Computed values

With DD-PBE0 on HSE06 geometries, we obtain for a substitutional chlorine atom (ClC) in diamond (C) (charge +1, spin 1, about C2v symmetry) (remark: such values missed their lab check; not corrected for spin contamination) a ZFS parameter D (spin-spin only) of 3655 MHz and an absolute value of the rhombic ZFS parameter E (spin-spin part) of 973 MHz.

With r2SCAN on HSE06 geometries, we obtain for interstitial N in wurtzite ZnO (P63mc) (charge +1, spin 1, about Cs symmetry) (remark: such values missed their lab check; not corrected for spin contamination) a ZFS parameter D (spin-spin only) of 32790 MHz and an absolute value of the rhombic ZFS parameter E (spin-spin part) of 315 MHz.

Calculations on the carbon-boron pair (CO–BSi) in low quartz (SiO$_2$) (charge -1, spin 1, about C1 symmetry) with DD-PBE0 on HSE06 geometries (remark: such values missed their lab check; not corrected for spin contamination) yield a ZFS parameter D (spin-spin only) of 24129 MHz and an absolute value of the rhombic ZFS parameter E (spin-spin part) of 176 MHz.

Calculations on the vacancy-magnesium pair (VSi–MgSi) in 4H-SiC (4H polytype, charge +1, spin 3/2, on the quasi-cubic site of Si and the quasi-cubic site of Si, about C1 symmetry) with r2SCAN on HSE06 geometries (remark: such values missed their lab check; a state with opposed spins is lower; the ground state is unsure; not corrected for spin contamination; values under 150 MHz may be the supercell's) yield a ZFS parameter D (spin-spin only) of -1107 MHz and an absolute value of the rhombic ZFS parameter E (spin-spin part) of 44 MHz.

With DD-PBE0 on HSE06 geometries, we obtain for the vacancy-germanium pair (VSi–GeSi) in Si (charge -1, spin 3/2, about C3v symmetry) (remark: such values missed their lab check; the ground state is unsure; not corrected for spin contamination; values under 150 MHz may be the supercell's) a ZFS parameter D (spin-spin only) of 88 MHz and an absolute value of the rhombic ZFS parameter E (spin-spin part) of 0.00 MHz.